DFT results

rhombohedral Cu$_{2}$MgCr$_{4}$S$_{8}$ (space group #166) (T = 300 K) was studied in r²SCAN, where its frequency below which phonons contribute 50% of κ$_{L}$ in 100 nm grains equals 87 1/cm and its frequency below which phonons contribute 90% of κ$_{L}$ in 100 nm grains equals 210 1/cm. Ba2AlRuO6 (space group R-3m) (at 300 K) was studied in r²SCAN, where its frequency below which phonons contribute 50% of κ$_{L}$ in 100 nm grains equals 77 1/cm and its frequency below which phonons contribute 90% of κ$_{L}$ in 100 nm grains equals 301 1/cm. Within r²SCAN, tetragonal Ca$_{2}$SeS (space group #123) (T = 600 K) is found to have a frequency below which phonons contribute 50% of κ$_{L}$ in 100 nm grains of 101 1/cm and a frequency below which phonons contribute 90% of κ$_{L}$ in 100 nm grains of 179 1/cm. Within r²SCAN, K3VO(CO3)(O2)2 (space group Cm) (at 300 K) is found to have a frequency below which phonons contribute 50% of κ$_{L}$ in 100 nm grains of 43 1/cm and a frequency below which phonons contribute 90% of κ$_{L}$ in 100 nm grains of 103 1/cm. orthorhombic Y$_{3}$O$_{2}$(SeO$_{3}$)$_{2}$Cl (space group #62) (T = 300 K) was studied in r²SCAN, where its frequency below which phonons contribute 50% of κ$_{L}$ in 100 nm grains equals 56 1/cm and its frequency below which phonons contribute 90% of κ$_{L}$ in 100 nm grains equals 239 1/cm. Within r²SCAN+rVV10, BaSrMgSe3 (space group Pnma) (at 300 K) is found to have a frequency below which phonons contribute 50% of κ$_{L}$ in 100 nm grains of 51 1/cm and a frequency below which phonons contribute 90% of κ$_{L}$ in 100 nm grains of 112 1/cm. Within r²SCAN, tetragonal Ta$_{2}$Ir$_{2}$InSb (space group #122) (T = 300 K) is found to have a frequency below which phonons contribute 50% of κ$_{L}$ in 100 nm grains of 84 1/cm and a frequency below which phonons contribute 90% of κ$_{L}$ in 100 nm grains of 143 1/cm. Within r²SCAN+rVV10, monoclinic MgHgSe$_{2}$ (space group #11) (T = 300 K) is found to have a frequency below which phonons contribute 50% of κ$_{L}$ in 100 nm grains of 45 1/cm and a frequency below which phonons contribute 90% of κ$_{L}$ in 100 nm grains of 151 1/cm.